First-principles data

## Ga dangling bond (backed by two As and one O) with added F near the interface of Al2O3 on Ga-terminated GaAs(001), 0.5 Å into the GaAs from interface 2, the lower cation-terminated (001) face of GaAs against Al2O3
r²SCAN results
remark: one site in one model; the site was built around H, so may be tight; a lower structure may be missing; not checked against measurements
binding energy (positive if bound) relative to interstitial F 8.4 Å into the GaAs (Fermi level at the VBM of GaAs): 2.43 eV
binding energy (positive if bound) relative to interstitial F 8.4 Å into the GaAs (Fermi level at mid-gap of GaAs): 2.43 eV
binding energy (positive if bound) relative to interstitial F 8.4 Å into the GaAs (Fermi level at the CBM of GaAs): 2.07 eV

## In_Zn-doped MgZnO₂ (Pmc21) at 6.25% site fraction, 1.3×10²¹ In/cm³, ordered alloy, periodic array of neutral dopants, at the undoped r2SCAN lattice, no spin-orbit coupling
LAK on r²SCAN geometries results
remark: not checked against measurements
Fermi level above the conduction band edge (undoped host with as many electrons in jellium): 1.086 eV

## amorphous HfOF2, reaction Hf* + 4 F* + Ga(NMe2)3(g) → Hf vacancy + HfF3(NMe2)(g) + GaF(NMe2)2(g) at a top Hf atom (originally bonded to 6 F), 1.39 nm² cell
HSE06-D3(BJ)//r²SCAN+rVV10 results
remark: r2SCAN+rVV10 missed its lab check on which materials etch; one site of one small amorphous model
overall reaction energy per atom removed: 2.90 eV

## hydroxylated bixbyite In₂O₃(111) substrate with 3.4 × 10¹⁴ bridging OH groups/cm², N atom (in C4H13N2OSn; bonded to 2 C and Sn; accepting an H bond from O) of the adsorbed product of the step O-Sn(NMe2)3* + H2O → O-Sn(NMe2)2(OH)* + HNMe2 (earlier: Sn(NMe2)4 binds at O-H and loses NMe2 as HNMe2), coverage 0.56 per nm²
r²SCAN on r²SCAN+rVV10 geometries results
remark: the product may have lower forms
Bader charge of N (ground state): -1.24 e
Bader charge of N (with the core hole, counting its charge): -1.19 e
adsorbate's gain of Bader electrons with the core hole (which overstates the charge transfer): 0.26